Calculated properties

RbGd(SeO4)2 in C2/m was studied in HSE06, where its computed VBM–CBM gap equals 6.09 eV.
NaMgZn2F8 in C2/m was studied in HSE06, where its computed VBM–CBM gap equals 0.00 eV.
Within r²SCAN+rVV10, ZnIn2TeSe3 in P1 is found to have a K/μ of 1.92, a longitudinal elastic wave velocity (v_l) of 3.35 km s⁻¹, a shear wave velocity of 1.86 km s⁻¹, an average speed of sound of 2.07 km s⁻¹, a T_Debye of 202 K and a κ_ph,min of 0.42 W m⁻¹ K⁻¹.
LiZrIrGe in F-43m was studied in HSE06, where its computed VBM–CBM gap equals 2.27 eV.
the Mn-Pt-Cu-Zn compound MnPtCuZn in F-43m, cubic was studied in r²SCAN, where its number of electrons in occupied 3d states per Zn atom equals 10 and its band center ε_3d − E_F of occupied Zn states equals -7.48 eV.
RuPt2 in Immm was studied in r²SCAN, where its bulk resistivity times mean free path along the axis where the product is largest equals 6.18 ×10⁻¹⁶ Ω m² and its transport spin polarisation equals 27 %.
the Y-Ni-Al compound Y3NiAl5 in P-62m, hexagonal was studied in r²SCAN, where its ε_1 at 633 nm equals -0.44 and its imaginary part of the dielectric constant at a wavelength of 633 nm equals 24.
sodium lanthanum tungsten oxide (Na5LaW4O16) in I4_1/a, tetragonal was studied in HSE06, where its computed minimum direct band gap equals 6.37 eV, its computed band gap in the presence of spin-orbit coupling equals 6.33 eV and its computed spin-orbit-corrected direct band-gap energy equals 6.33 eV.
Within r²SCAN, the La-Zr-Sn compound La2Zr3Sn4 in P2_1/c, monoclinic is found to have a number of electrons in occupied 5s states per Sn atom of 1.3, a band center ε_5s − E_F of occupied Sn states of -7.45 eV, a number of electrons in occupied 5p states per Sn atom of 2.9 and a band center ε_5p − E_F of occupied Sn states of -2.21 eV.
lanthanum scandium antimonide (LaScSb) in P4/nmm, tetragonal was studied in r²SCAN+rVV10, where its minimum Sc–Sb interatomic distance equals 3.04 Å and its minimum La–Sb interatomic distance equals 3.29 Å.
the Pu-Pt-Sn compound Pu2Pt2Sn in P4/mbm, tetragonal was studied in r²SCAN, where its main component V_zz of the EFG tensor at Sn equals 6.82 ×10²¹ V/m² and its asymmetry parameter of the electric field gradient at Sn equals 0.00.
CaTiSeO6 in P-31c, trigonal was studied in r²SCAN, where its volume per atom equals 12.0 Å³ per atom.
the Nb-W-Mn compound Nb6W5Mn in Immm, orthorhombic was studied in r²SCAN, where its max. atomic-sphere spin moment m_s equals 3.02 Bohr magnetons.
Within r²SCAN, thallium copper chromium selenide (TlCuCr4Se8) in F-43m, cubic is found to have a volume per atom of 21.8 Å³ per atom.
Within r²SCAN, the Y-Rh-Ag compound YRhAg2 in I4/mmm, tetragonal is found to have a C11 of 155 GPa, a C12 of 126 GPa, a C13 of 77.9 GPa, a C33 of 149 GPa, a C44 of 51.6 GPa and a C66 of 77.7 GPa.
Within r²SCAN, the Ca-Pd compound Ca2Pd3 in Immm, orthorhombic is found to have a C11 of 149 GPa, a C12 of 86.4 GPa, a C13 of 34.3 GPa, a C22 of 141 GPa, a C23 of 45.9 GPa and a C33 of 113 GPa.